a-InGaZnO4 cooled at a rate of 3 × 10¹² K/s, O atom (bonded to 2 In, 1 Ga and 1 Zn; 3.27 Å from the defect) at an O vacancy holding one H (charge +1; as H on metal; the missing O was bonded to 1 In, 1 Ga and 1 Zn; nearest metals In at 1.7 Å, Ga at 2.1 Å, Zn at 2.2 Å, Zn at 2.8 Å and Ga at 3.0 Å) by r²SCAN (remark: not checked against measurements; a learned potential made the glass; without the cell's charged background, about 0.2 eV higher per unit of positive charge; with the core hole its sign may differ) -> initial-state ΔBE(O 1s) vs. the O mean in the defect-free film 0.11 eV, initial-state contribution to the O 1s binding energy shift, referenced to the same atom with no defect present -0.27 eV